First-principles data

When LiAgScAlS4 in I-4 is calculated with PET-OMat-S (machine-learned potential) (remark: without LO-TO splitting), the top zone-centre optical mode is 411 cm-1. We ran SCAN on Ba2ZrPbO6 in P4/mmm (remark: without LO-TO splitting) and found that its top zone-centre optical mode is 707 cm-1. When La2RhAl4Ge2 in I4/mmm is calculated with PBEsol (remark: without LO-TO splitting), the top zone-centre optical mode is 371 cm-1. We ran PET-OMat-S (machine-learned potential) on HfZr3P4 in P3m1 (remark: without LO-TO splitting) and found that its top zone-centre optical mode is 375 cm-1. We ran PET-OMAD-S (machine-learned potential) on ScRhPtSn in I-4m2 (remark: without LO-TO splitting) and found that its top zone-centre optical mode is 257 cm-1. We ran PBEsol on In2CN2O2 in P6_3/mmc (remark: without LO-TO splitting) and found that its top zone-centre optical mode is 2209 cm-1. We ran PBEsol on MnIr8 in I4/mmm (remark: without LO-TO splitting) and found that its top zone-centre optical mode is 224 cm-1. We ran MACE-MPA-0 (machine-learned potential) on CsLiAg4Bi2 in P3m1 (remark: without LO-TO splitting) and found that its top zone-centre optical mode is 232 cm-1. We ran LDA on MgNi2Al in P4/mmm (remark: without LO-TO splitting) and found that its top zone-centre optical mode is 346 cm-1. We ran PET-MAD-S 1.6 (machine-learned potential) on Mg2TiAu2Ga2 in R-3m (remark: without LO-TO splitting) and found that its top zone-centre optical mode is 287 cm-1. When Co2PtMn in Pmmm is calculated with PET-OMat-S (machine-learned potential) (remark: not the ground state; without LO-TO splitting), the top zone-centre optical mode is 249 cm-1. We ran SevenNet-l3i5 (machine-learned potential) on Pb2Te2Se in Cmcm (remark: without LO-TO splitting) and found that its top zone-centre optical mode is 124 cm-1.